Relaxed structures from a DFT study of interstitial O near the interface of amorphous HfO2 on amorphous InGa3Zn2O8

They can include metastable forms and reference structures, such as a clean host or a free molecule. Learned potentials proposed many of the starting structures, and made any amorphous part.

A periodic cell (Ga30Hf40In10O161Zn20, charge -2), relaxed in r2SCAN:
261
Lattice="11 0 0 0 11 0 0 0 25.96" pbc="T T T"
O 6.271 8.394 0.017
Ga 0.857 4.843 0.193
O 0.637 1.341 0.381
Ga 1.808 9.361 0.553
O 4.515 5.745 0.729
O 4.27 10.982 0.66
O 0.496 8.086 0.834
O 10.273 5.835 0.946
O 3.436 8.45 0.91
Zn 4.775 1.878 0.997
In 9.744 2.432 1.1
O 7.702 9.96 1.321
Zn 7.295 0.852 1.712
O 1.835 5.523 1.662
O 7.18 5.862 1.716
Zn 7.084 7.973 1.794
In 9.794 9.801 1.825
O 1.052 10.376 1.934
Ga 1.409 1.298 2.14
O 6.238 2.599 2.138
Zn 5.742 4.55 2.097
Ga 4.507 9.766 2.087
O 3.167 2.022 2.181
Ga 0.51 6.777 2.265
O 9.031 7.773 2.343
O 0.605 3.048 2.376
O 9.363 0.847 2.467
O 8.877 3.716 2.534
Ga 8.894 5.6 2.541
In 3.476 6.76 2.467
Zn 2.647 3.841 2.69
O 5.248 8.076 2.841
O 5.771 0.046 2.966
O 1.708 7.857 3.156
O 4.265 4.882 3.354
O 10.596 5.791 3.549
O 3.35 10.154 3.469
Zn 7.585 2.822 3.648
Zn 4.05 0.993 3.727
Ga 1.504 9.668 3.73
Ga 0.195 4.074 3.899
O 10.33 9.628 3.966
O 1.193 0.753 4.068
O 8.192 6.031 4.302
Ga 6.76 10.634 4.444
In 10.11 0.768 4.525
O 1.927 4.316 4.531
In 9.096 7.932 4.509
Ga 5.484 7.854 4.696
O 7.132 8.871 4.657
O 3.521 6.9 4.815
O 8.029 0.972 4.894
O 10.238 2.937 4.98
O 6.595 3.539 5.082
Ga 3.513 5.045 5.154
O 3.665 1.981 5.264
Ga 7.246 5.147 5.575
O 1.656 9.345 5.587
O 5.925 6.405 5.701
O 5.867 0.242 5.928
In 1.933 1.167 6.073
Ga 2.8 8.033 6.072
Zn 5.07 2.861 6.19
O 4.615 8.677 6.296
O 9.766 7.91 6.466
O 10.86 0.321 6.575
Ga 7.46 1.069 6.747
Ga 10.447 3.386 6.751
O 4.124 4.522 6.813
Zn 0.092 9.295 6.771
O 10.63 5.162 7.037
Ga 4.822 10.337 7.131
O 1.076 2.675 7.268
O 8.018 5.1 7.266
O 3.142 0.02 7.426
Zn 5.672 7.212 7.396
O 9.088 2.322 7.52
O 6.336 2.281 7.577
Ga 9.197 6.54 7.58
O 2.124 7.329 7.607
O 8.39 10.712 7.655
Ga 9.914 0.671 8.209
Zn 0.989 5.8 8.166
O 7.421 7.552 8.207
O 5.947 10.302 8.54
O 0.661 9.72 8.623
In 7.714 3.534 8.742
Ga 4.242 4.658 8.769
Ga 7.589 9.348 8.78
O 4.604 6.638 8.877
Zn 1.749 2.702 8.996
Ga 2.396 10.411 9.023
O 3.78 2.875 9.109
O 10.317 6.689 9.116
Zn 5.478 1.523 9.179
Ga 2.902 7.372 9.358
O 2.431 5.389 9.48
O 6.05 4.62 9.552
O 3.578 9.111 9.561
O 9.132 9.036 9.842
O 1.82 0.861 9.931
O 9.807 1.009 9.994
Ga 10.933 8.647 9.957
O 7.129 2.006 10.167
In 6.42 6.645 10.15
O 4.447 0.531 10.383
O 8.911 4.095 10.461
O 1.424 7.608 10.533
O 6.608 8.887 10.535
Ga 9.646 5.791 10.615
O 1.185 3.199 10.773
Ga 4.995 9.853 10.763
Zn 0.32 0.424 11.066
In 3.266 2.035 11.148
O 8.254 6.777 11.168
Ga 8.095 0.791 11.258
Ga 1.894 4.898 11.328
Ga 8.224 8.673 11.62
Zn 7.31 3.401 11.665
O 3.567 4.082 11.651
O 0.042 5.323 11.689
O 0.421 9.572 11.678
O 5.226 6.658 11.853
O 8.914 10.333 12.046
In 10.348 3.092 12.058
O 6.533 0.367 12.375
O 4.398 9.243 12.373
Ga 4.806 5.054 12.502
Ga 1.242 8.071 12.451
O 8.508 2.088 12.556
O 2.155 6.369 12.816
O 0.185 1.27 12.851
O 3.076 1.123 12.987
O 6.226 4.032 13.058
Zn 5.751 8.085 13.173
O 10.628 7.478 13.347
O 7.628 8.224 13.318
O 1.293 3.756 13.423
Zn 10.254 10.431 13.376
Zn 3.544 10.31 13.614
O 9.693 4.286 13.774
Hf 0.252 5.579 13.835
Hf 7.186 0.885 14.129
Hf 1.692 1.992 14.117
O 2.125 8.657 14.094
O 4.262 5.293 14.32
Zn 8.955 7.572 14.522
Hf 3.177 6.982 14.7
O 5.655 2.084 14.909
O 8.651 10.752 14.865
O 4.937 7.96 14.968
O 0.203 10.531 15.046
Hf 5.599 4.059 15.118
O 5.883 10.632 15.328
O 8.495 2.288 15.36
O 1.645 5.749 15.354
O 3.045 10.802 15.443
O 3.101 2.635 15.578
O 7.196 5.142 15.627
O 10.051 6.042 15.583
Hf 9.022 4.202 15.739
O 0.565 1.935 15.825
Hf 9.827 0.848 16.072
Hf 1.499 9.485 16.103
Hf 4.503 0.997 16.199
O 7.936 7.954 16.155
Hf 6.129 8.898 16.428
O 2.684 7.728 16.609
O 10.954 8.131 16.775
O 10.9 4.083 16.952
Hf 0.624 6.221 17.039
O 5.342 4.036 17.12
Hf 1.78 2.981 17.172
O 9.99 10.42 17.547
O 5.439 7.244 17.585
O 5.907 1.252 17.666
O 8.403 4.335 17.705
Hf 6.791 5.659 17.826
Hf 9.088 8.531 17.755
O 3.428 1.876 17.948
O 9.468 1.86 17.899
O 4.836 9.787 17.881
O 2.074 10.153 17.881
O 2.109 4.841 18.01
O 7.401 9.7 17.958
Hf 3.636 8.126 18.424
O 0.97 1.831 18.67
O 8.19 6.879 18.699
Hf 5.237 2.873 18.837
Hf 10.004 3.668 18.849
O 10.71 5.772 18.871
O 1.625 7.548 19.01
Hf 6.375 10.975 19.242
Hf 2.616 0.497 19.346
Hf 10.041 0.475 19.258
O 6.044 4.798 19.47
O 10.096 8.438 19.57
O 3.803 6.479 19.677
O 6.88 2.124 19.827
Hf 1.75 5.649 19.904
O 4.589 0.952 20.031
O 3.221 9.452 20.101
O 8.329 10.838 20.146
O 8.812 4.548 20.24
O 0.728 10.799 20.213
O 0.672 3.953 20.341
O 4.128 3.463 20.446
Hf 9.432 6.51 20.427
O 9.777 2.135 20.49
Hf 0.919 8.781 20.52
O 6.106 9.749 20.942
O 2.325 1.619 21.172
Hf 4.719 5.34 21.176
Hf 7.625 3.264 21.294
O 0.375 6.796 21.272
O 8.029 7.689 21.327
Hf 0.518 2.334 21.507
O 2.63 5.593 21.741
Hf 8.076 9.635 21.81
Hf 4.338 9.051 21.865
Hf 4.185 2.016 22
O 6.62 4.902 22
O 5.272 7.188 22.024
O 10.231 9.465 21.95
O 2.259 8.44 22.153
O 6.207 2.147 22.517
O 9.115 5.705 22.47
O 4.202 10.965 22.528
O 4.223 3.982 22.911
Hf 7.222 6.672 22.946
O 8.684 2.81 22.968
O 0.45 3.486 23.13
Hf 1.613 6.758 23.068
O 0.393 0.942 23.234
O 7.178 8.71 23.5
O 8.641 10.77 23.494
Hf 10.636 10.159 23.743
Hf 9.635 4.388 23.883
O 3.154 1.717 24.031
O 0.313 8.207 23.97
O 4.261 8.926 24.018
Hf 7.091 2.205 24.408
O 3.088 6.364 24.404
O 0.298 5.791 24.514
O 5.784 5.967 24.468
Hf 3.908 10.865 24.56
O 6.056 0.314 24.697
Hf 1.251 2.178 24.654
O 8.464 6.585 24.736
Hf 4.128 4.483 24.793
O 1.909 10.293 24.95
O 8.005 3.942 25.068
Hf 7.481 9.957 25.152
O 5.407 3.004 25.411
Hf 10.181 7.358 25.396
Hf 4.621 7.456 25.357
O 10.658 3.496 25.529
O 2.315 3.824 25.47
O 9.584 9.416 25.502
Zn 7.184 5.498 25.817
O 8.207 1.283 25.883

A periodic cell (Ga30Hf40In10O161Zn20), relaxed in r2SCAN:
261
Lattice="11 0 0 0 11 0 0 0 25.96" pbc="T T T"
O 6.298 8.394 0.013
Ga 0.878 4.84 0.198
O 0.627 1.313 0.354
Ga 1.827 9.337 0.543
O 4.526 5.735 0.732
O 4.29 10.975 0.654
O 0.558 8.028 0.816
O 3.462 8.446 0.907
Zn 4.778 1.876 0.978
O 10.285 5.821 0.95
In 9.731 2.43 1.074
O 7.71 9.946 1.338
Zn 7.291 0.841 1.721
O 1.844 5.497 1.685
O 7.186 5.854 1.713
Zn 7.094 7.958 1.785
In 9.801 9.802 1.822
O 1.05 10.353 1.919
Ga 1.407 1.284 2.104
O 6.232 2.6 2.138
Zn 5.727 4.553 2.08
Ga 4.517 9.757 2.081
O 3.163 2.011 2.156
Ga 0.52 6.763 2.274
O 9.051 7.762 2.326
O 0.595 3.024 2.359
O 9.353 0.852 2.455
O 8.902 3.711 2.543
Ga 8.905 5.597 2.524
In 3.48 6.75 2.459
Zn 2.637 3.821 2.683
O 5.245 8.062 2.847
O 5.781 0.041 2.971
O 1.72 7.849 3.157
O 4.251 4.868 3.359
O 3.36 10.154 3.463
Zn 7.573 2.843 3.623
O 10.599 5.784 3.56
Zn 4.064 0.998 3.686
Ga 1.521 9.661 3.713
Ga 0.169 4.051 3.871
O 1.192 0.752 4.039
O 10.323 9.625 3.969
O 8.184 6.032 4.286
In 10.102 0.78 4.479
In 9.079 7.931 4.48
Ga 6.76 10.632 4.454
O 1.902 4.239 4.551
Ga 5.476 7.857 4.692
O 7.121 8.867 4.676
O 3.483 6.865 4.841
O 8.037 0.953 4.918
O 10.232 2.939 5
O 6.622 3.528 5.098
Ga 3.475 5.015 5.138
O 3.695 1.981 5.235
Ga 7.227 5.162 5.546
O 1.652 9.328 5.572
O 5.9 6.404 5.698
O 5.88 0.233 5.952
In 1.923 1.248 5.997
Ga 2.767 8.004 6.073
Zn 5.08 2.871 6.164
O 4.582 8.671 6.299
O 9.747 7.893 6.445
O 10.843 0.311 6.506
Zn 0.048 9.293 6.652
Ga 7.481 1.086 6.753
Ga 10.419 3.372 6.771
O 4.084 4.506 6.81
Ga 4.759 10.352 7.087
O 10.551 5.133 7.181
O 1.031 2.63 7.303
O 7.96 5.142 7.264
O 3.07 0.039 7.373
Zn 5.646 7.218 7.384
O 6.321 2.283 7.57
O 9.082 2.287 7.559
Ga 9.136 6.579 7.585
O 2.024 7.405 7.642
O 8.353 10.737 7.767
Ga 9.986 0.596 8.16
Zn 0.939 5.839 8.193
O 7.404 7.597 8.186
O 0.436 9.822 8.606
O 5.833 10.338 8.558
In 7.668 3.583 8.692
Ga 4.186 4.656 8.734
O 4.524 6.648 8.847
Ga 7.474 9.373 8.8
Ga 2.237 10.375 8.885
Zn 1.712 2.668 9.022
Zn 5.477 1.472 9.131
O 3.731 2.875 9.103
O 10.246 6.813 9.157
Ga 2.832 7.398 9.377
O 5.978 4.606 9.516
O 2.351 5.472 9.544
O 3.483 9.162 9.489
Ga 10.775 8.664 9.938
O 1.929 0.798 9.955
O 10.003 0.994 9.982
O 8.998 9.165 10.006
O 7.122 2.068 10.13
In 6.304 6.598 10.123
O 8.867 4.077 10.46
O 6.443 8.78 10.464
O 4.712 0.635 10.62
Ga 9.599 5.774 10.605
O 1.359 7.856 10.566
Ga 4.87 9.832 10.668
O 1.171 3.172 10.789
Ga 8.41 1.059 10.897
In 3.344 2.073 11.129
O 8.156 6.713 11.112
Zn 0.542 0.45 11.193
Ga 1.868 4.889 11.374
Ga 8.042 8.57 11.557
Zn 7.305 3.469 11.705
O 3.548 4.102 11.665
O 0.001 5.336 11.671
O 0.06 9.626 11.817
O 5.245 6.611 11.906
O 8.027 10.531 11.876
In 10.388 3.11 12.134
O 4.339 9.252 12.322
O 8.471 2.034 12.5
Ga 1.125 8.11 12.471
O 6.778 10.896 12.543
Ga 4.827 5.006 12.554
O 2.075 6.391 12.783
O 3.011 1.117 12.921
O 0.157 1.267 12.926
O 6.099 3.807 13.11
Zn 5.709 8.122 13.149
O 7.627 8.246 13.291
O 1.223 3.761 13.399
O 10.567 7.463 13.364
Zn 10.242 10.456 13.418
Zn 3.425 10.295 13.557
O 9.594 4.3 13.739
Hf 0.192 5.572 13.844
O 2.085 8.691 14.042
Hf 7.284 0.986 14.203
Hf 1.804 2.051 14.175
O 4.226 5.313 14.314
Zn 8.976 7.628 14.519
Hf 3.134 6.984 14.648
O 8.772 10.799 14.697
O 4.91 7.964 14.928
O 5.63 1.939 15.037
O 0.203 10.493 15.115
Hf 5.285 3.891 15.246
O 1.603 5.774 15.311
O 6.105 10.546 15.325
O 8.543 2.251 15.362
O 2.991 10.905 15.371
O 3.127 2.938 15.511
O 7.008 4.992 15.649
O 10.002 5.997 15.589
Hf 8.883 4.238 15.711
O 0.676 1.897 15.853
Hf 9.927 0.855 16.082
O 7.999 7.95 16.139
Hf 1.507 9.463 16.139
Hf 4.649 0.61 16.349
Hf 6.158 8.777 16.386
O 2.675 7.708 16.574
O 10.946 8.115 16.794
O 10.94 4.065 16.943
Hf 0.608 6.194 17.034
Hf 1.849 3.01 17.194
O 5.246 4.025 17.229
O 4.692 9.794 17.508
O 9.909 10.421 17.547
O 5.449 7.218 17.602
O 6.018 1.19 17.745
O 8.407 4.325 17.687
Hf 9.067 8.514 17.81
O 3.484 1.799 17.883
O 9.549 1.867 17.88
Hf 6.762 5.593 17.865
O 2.056 10.16 17.884
O 2.129 4.873 17.993
O 7.313 9.605 18.044
Hf 3.631 8.095 18.406
O 1.034 1.815 18.679
O 8.176 6.841 18.703
Hf 10.046 3.669 18.834
Hf 5.261 2.806 18.886
O 10.723 5.774 18.867
O 1.656 7.561 19.021
Hf 10.143 0.492 19.25
Hf 6.541 0.025 19.369
Hf 2.665 0.493 19.356
O 6.097 4.73 19.526
O 10.099 8.417 19.589
O 3.826 6.44 19.656
O 6.959 2.108 19.871
Hf 1.776 5.657 19.91
O 4.653 0.946 20.031
O 3.397 9.446 20.025
O 8.839 4.525 20.217
O 0.795 10.763 20.209
O 8.45 10.833 20.179
O 0.716 3.951 20.311
Hf 9.441 6.479 20.435
O 9.848 2.127 20.478
O 4.139 3.442 20.457
Hf 0.901 8.761 20.546
O 6.201 9.789 21.011
O 2.361 1.607 21.162
Hf 4.73 5.327 21.194
Hf 7.648 3.3 21.324
O 0.39 6.774 21.28
O 8.071 7.683 21.343
Hf 0.563 2.352 21.515
O 2.656 5.594 21.742
Hf 4.392 9.049 21.853
Hf 8.164 9.621 21.858
Hf 4.203 2.015 22.035
O 6.624 4.903 22.035
O 5.31 7.19 22.009
O 10.305 9.454 21.978
O 2.304 8.432 22.103
O 9.122 5.664 22.444
O 6.222 2.151 22.523
O 4.213 10.959 22.522
O 4.232 3.983 22.919
O 8.698 2.819 22.985
Hf 7.253 6.667 22.953
O 0.47 3.5 23.132
Hf 1.647 6.761 23.076
O 0.439 0.948 23.224
O 7.261 8.693 23.532
O 8.712 10.764 23.523
Hf 10.712 10.163 23.781
Hf 9.644 4.4 23.911
O 3.177 1.711 24.035
O 0.356 8.199 23.979
O 4.292 8.914 24.007
Hf 7.104 2.192 24.413
O 3.117 6.362 24.404
O 0.33 5.787 24.516
O 5.813 5.966 24.477
Hf 3.929 10.85 24.554
O 6.073 0.298 24.678
Hf 1.268 2.188 24.652
O 8.522 6.499 24.719
Hf 4.146 4.484 24.805
O 1.918 10.272 24.938
O 8.045 3.893 25.127
Hf 7.517 9.971 25.171
O 5.427 2.999 25.408
Hf 10.21 7.349 25.4
Hf 4.652 7.457 25.357
O 10.687 3.491 25.53
O 2.339 3.821 25.482
O 9.629 9.403 25.53
Zn 7.205 5.466 25.817
O 8.205 1.237 25.886

A periodic cell (Ga30Hf40In10O161Zn20), relaxed in r2SCAN:
261
Lattice="11 0 0 0 11 0 0 0 25.96" pbc="T T T"
O 6.259 8.404 0.015
Ga 0.862 4.846 0.178
O 0.64 1.343 0.388
Ga 1.808 9.367 0.554
O 4.515 5.742 0.738
O 4.292 10.982 0.668
O 10.277 5.84 0.943
O 0.473 8.111 0.857
O 3.436 8.452 0.915
Zn 4.778 1.884 0.979
In 9.753 2.43 1.095
O 7.704 9.959 1.311
Zn 7.293 0.842 1.713
O 1.831 5.513 1.665
O 7.18 5.848 1.706
Zn 7.074 7.963 1.778
In 9.8 9.793 1.813
O 1.07 10.38 1.949
Ga 1.421 1.295 2.137
O 6.224 2.61 2.133
Zn 5.708 4.567 2.075
Ga 4.511 9.763 2.097
O 3.174 2.029 2.186
Ga 0.512 6.774 2.265
O 9.012 7.769 2.338
O 0.609 3.034 2.397
O 9.357 0.844 2.464
Ga 8.895 5.606 2.528
In 3.476 6.758 2.462
O 8.911 3.718 2.551
Zn 2.633 3.845 2.704
O 5.238 8.065 2.869
O 5.786 0.045 3.002
O 1.722 7.842 3.161
O 4.245 4.894 3.385
O 3.362 10.152 3.491
Zn 7.559 2.86 3.605
O 10.595 5.795 3.557
Zn 4.066 1.003 3.7
Ga 1.521 9.651 3.733
Ga 0.177 4.071 3.901
O 10.331 9.622 3.971
O 1.192 0.748 4.077
O 8.179 6.035 4.296
In 10.1 0.781 4.494
In 9.072 7.937 4.485
Ga 6.753 10.629 4.492
O 1.913 4.276 4.579
Ga 5.467 7.844 4.726
O 7.109 8.861 4.705
O 8.034 0.956 4.93
O 3.494 6.897 4.89
O 10.266 2.945 5.037
O 6.612 3.547 5.077
Ga 3.485 5.045 5.183
O 3.707 1.929 5.288
Ga 7.239 5.163 5.566
O 1.656 9.321 5.603
O 5.89 6.385 5.731
O 5.913 0.204 6.03
In 1.924 1.192 6.029
Ga 2.792 8.025 6.143
Zn 5.084 2.892 6.153
O 9.774 7.879 6.436
O 4.613 8.664 6.384
O 10.818 0.289 6.548
Zn 0.042 9.293 6.68
Ga 7.5 1.13 6.761
Ga 10.476 3.369 6.81
O 4.067 4.487 6.873
Ga 4.77 10.352 7.148
O 10.578 5.131 7.234
O 1.078 2.596 7.341
O 7.959 5.166 7.291
Zn 5.689 7.176 7.44
O 3.062 10.985 7.42
O 9.108 2.278 7.548
O 6.353 2.354 7.545
Ga 9.152 6.595 7.599
O 2.091 7.411 7.725
O 8.304 10.744 7.798
Ga 9.944 0.604 8.198
Zn 0.969 5.853 8.235
O 7.441 7.642 8.184
In 7.746 3.579 8.726
O 0.448 9.787 8.651
O 5.733 10.44 8.722
Ga 4.219 4.607 8.811
O 4.595 6.596 8.923
Ga 7.492 9.385 8.858
Ga 2.235 10.288 8.92
Zn 1.801 2.573 9.044
Zn 5.471 1.53 9.106
O 3.831 2.779 9.218
O 10.272 6.892 9.162
Ga 2.886 7.334 9.47
O 6.018 4.524 9.645
O 2.389 5.413 9.58
O 3.506 9.129 9.607
O 2.059 0.72 10.012
O 9.984 0.963 10.021
O 7.215 1.922 10.009
Ga 10.769 8.669 10.005
O 8.993 9.278 10.098
In 6.363 6.537 10.243
O 9.1 4.101 10.259
O 6.488 8.746 10.462
Ga 9.634 5.822 10.595
O 1.377 7.814 10.616
Ga 4.942 9.762 10.675
O 1.208 3.083 10.788
O 4.97 0.684 10.873
Ga 8.388 0.868 10.99
O 8.22 6.792 11.134
Zn 0.576 0.446 11.187
In 3.288 2.046 11.322
Ga 1.844 4.779 11.422
Zn 6.687 3.001 11.6
O 3.572 4.083 11.684
O 0.011 5.308 11.688
Ga 8.03 8.721 11.672
O 5.078 6.722 11.881
O 0.092 9.594 11.859
In 10.152 3.163 11.978
O 5.363 1.411 12.139
O 7.808 10.591 12.169
O 4.602 9.424 12.418
O 8.261 2.08 12.452
Ga 1.126 8.035 12.513
Ga 4.723 5.117 12.584
O 10.843 1.306 12.772
O 2.126 6.322 12.85
O 2.601 0.842 12.863
O 6.249 4.183 12.978
Zn 5.725 8.067 13.228
O 1.284 3.692 13.338
O 10.59 7.381 13.408
O 7.63 8.154 13.356
Zn 10.238 10.422 13.407
Zn 3.437 10.226 13.614
O 9.69 4.2 13.801
Hf 0.256 5.495 13.871
Hf 7.274 0.819 14.005
Hf 1.413 1.887 14.102
O 2.094 8.634 14.061
O 4.312 5.258 14.428
Zn 8.903 7.36 14.563
O 5.629 2.058 14.737
Hf 3.16 6.932 14.731
O 8.812 10.708 14.684
Hf 5.798 4.044 15.044
O 4.901 7.955 14.973
O 0.463 10.861 15.031
O 6.051 10.624 15.246
O 8.314 2.152 15.299
O 1.654 5.659 15.387
O 2.867 2.343 15.504
O 3.258 10.564 15.512
O 7.377 5.088 15.597
O 10.073 5.933 15.618
O 0.16 2.305 15.681
Hf 9.172 4.029 15.815
Hf 9.809 0.858 16.064
Hf 4.538 0.989 16.118
Hf 1.515 9.501 16.13
O 7.921 7.895 16.16
Hf 6.136 8.884 16.427
O 2.655 7.698 16.604
O 10.957 8.126 16.691
O 5.406 3.985 17.023
Hf 1.759 3.009 17.138
O 10.953 4.149 17.098
Hf 0.673 6.237 17.086
O 10.077 10.403 17.464
O 5.905 1.225 17.603
O 5.454 7.208 17.553
O 8.434 4.292 17.719
Hf 9.106 8.512 17.736
Hf 6.848 5.647 17.787
O 3.458 1.922 17.898
O 9.452 1.858 17.856
O 4.899 9.74 17.907
O 7.462 9.726 17.889
O 2.103 10.131 17.874
O 2.179 4.826 18.022
Hf 3.659 8.097 18.425
O 0.982 1.778 18.521
O 8.225 6.867 18.686
Hf 5.251 2.872 18.782
Hf 10.022 3.665 18.912
O 10.738 5.785 18.919
O 1.633 7.526 18.981
Hf 10.053 0.442 19.214
Hf 6.387 10.969 19.21
Hf 2.651 0.515 19.308
O 6.065 4.793 19.413
O 10.12 8.462 19.536
O 3.819 6.482 19.676
O 6.89 2.114 19.782
Hf 1.764 5.628 19.919
O 4.603 0.944 19.985
O 3.225 9.444 20.079
O 8.348 10.825 20.106
O 0.746 10.812 20.175
O 0.712 3.903 20.323
O 8.837 4.551 20.284
O 9.833 2.095 20.441
O 4.177 3.459 20.428
Hf 9.448 6.525 20.449
Hf 0.947 8.79 20.508
O 6.119 9.762 20.915
O 2.343 1.621 21.116
Hf 4.732 5.342 21.167
Hf 7.584 3.268 21.276
O 0.393 6.809 21.273
O 8.035 7.704 21.317
Hf 0.532 2.285 21.521
O 2.645 5.598 21.743
Hf 8.08 9.649 21.795
Hf 4.351 9.058 21.855
O 10.25 9.47 21.931
Hf 4.195 2.02 21.987
O 6.625 4.918 21.98
O 5.277 7.195 22.015
O 2.271 8.451 22.142
O 6.212 2.147 22.499
O 9.125 5.746 22.499
O 4.216 10.972 22.517
O 8.696 2.809 22.913
O 4.231 3.979 22.896
Hf 7.221 6.695 22.952
O 0.473 3.469 23.119
Hf 1.623 6.774 23.071
O 0.419 0.932 23.228
O 7.156 8.733 23.474
O 8.651 10.773 23.481
Hf 10.643 10.153 23.733
Hf 9.663 4.364 23.843
O 3.165 1.72 24.014
O 0.332 8.214 23.977
O 4.261 8.928 24.012
Hf 7.103 2.209 24.398
O 3.087 6.361 24.409
O 0.297 5.793 24.503
O 5.779 5.971 24.464
Hf 3.926 10.868 24.556
O 6.069 0.321 24.691
Hf 1.269 2.172 24.661
Hf 4.136 4.482 24.778
O 8.432 6.669 24.759
O 8.017 3.964 25.012
O 1.926 10.31 24.96
Hf 7.485 9.952 25.141
O 5.421 3.008 25.398
Hf 10.181 7.359 25.392
Hf 4.616 7.46 25.355
O 10.664 3.496 25.518
O 2.322 3.822 25.466
O 9.589 9.427 25.491
Zn 7.2 5.502 25.802
O 8.208 1.311 25.888
